According to DFT-r2SCAN, 2H-YCuO2 (P63/mmc) has a G of 36 GPa and a Young's modulus of 99 GPa.
According to r2SCAN+rVV10, Ba16Hf8S35 (P1) has a formation energy from the elements of -2.13 eV/atom.
According to DFT-r2SCAN, hexagonal CsB4CN3 (P63/mmc) has a G of 51 GPa and a Young's modulus of 128 GPa.
At the G0W0@r2SCAN level, defect chalcopyrite ZnAl2Te4 shows a calculated G₀W₀ gap of 2.94 eV.
According to DFT-r2SCAN, hexagonal LiTiSi (P63/mmc) has a G of 36 GPa and a Young's modulus of 96 GPa.
At the DFT-r2SCAN level, cubic Ga4Al12As15Te (I-43m) shows a formation energy from the elements of -0.54 eV/atom.
According to r2SCAN+rVV10, the (10-13) trigonal Tl2O surface (P-3m1) has a surface formation energy of 0.36 J/m2.
At the r2SCAN+rVV10 level, the (01-12) rhombohedral In3Te2 surface (R-3m) shows a surface formation energy of 0.44 J/m2.
According to band alignment in G0W0 (on r2SCAN's bands), the (1 0 0) orthorhombic NbVO5 surface (Pnma) has a G0W0 ionization potential of 9.45 eV and an EA (G0W0, most stable surface) of 5.93 eV.
According to DFT-r2SCAN, trigonal NaTi5O3 (P-3m1) has a net spin moment of 0.00 μ_B/atom.
At the DFT-r2SCAN level, tetragonal MgIn2O4 (P4122) shows a formation energy from the elements of -2.15 eV/atom.
At the GW (G0W0@r2SCAN) level, rhombohedral Mg2TeSe (R3m) (start: r²SCAN) shows a calculated band-gap energy of 3.58 eV.
At the DFT-r2SCAN level, RbAg3Au2 (P6/mmm) shows a cell volume per atom of 22.4 A^3/atom.
At the DFT-r2SCAN level, Ca4SiTe2 (Pnma) shows a G of 21 GPa and a Young's modulus of 52 GPa.
According to DFT-r2SCAN, the (1 1 2) tetragonal Cu2BeGeSe4 surface (I-42m) has a surface formation energy of 0.44 J/m2.
According to DFT-r2SCAN, rhombohedral CrSn6Ge6Te13 (R3) has a formation energy from the elements of -0.13 eV/atom.
At the DFT-HSE06 level, trigonal GaAl3Te4 (P3m1) shows a calculated band-gap energy of 1.34 eV.
According to DFT-r2SCAN, the (111) surface of TaPt5Si (P4/mmm) has a surface formation energy of 1.71 J/m2.
According to r2SCAN+rVV10, ZrMo2O8 (P-31c) has a compression modulus of 35 GPa. When ZrMo2O8 (P-31c) is measured, the bulk modulus is 17 GPa (α).
According to DFT-r2SCAN, MgScTe2 (R-3m) has a compression modulus of 55 GPa.
At the DFT-r2SCAN level, the (10-11) hexagonal Ca2IrSi3 surface (P6/mmm) shows an E_vac − EF of 3.07 eV.
At the DFT-r2SCAN level, InHf3N2 (P63/mmc) shows a cell volume per atom of 15.0 A^3/atom.
According to r2SCAN+U, ZnFe2O4 (R-3) (remark: with most of the surface rearranged) has a mean specific surface energy of the Wulff polyhedron of 1.14 J/m2, a surface area fraction of the dominant form on the equilibrium crystal shape of 37 %, an equilibrium morphology flatness of 1, a particle elongation (Gibbs–Wulff construction) of 1.23, a degree of sphericity of the equilibrium crystal habit of 0.94 and a 5 nm particle formation energy of -1.533 eV/atom.
According to DFT-r2SCAN, orthorhombic AcZrO2N (Pnma) (remark: without LO-TO splitting) has a highest optical phonon frequency at Γ of 764 1/cm.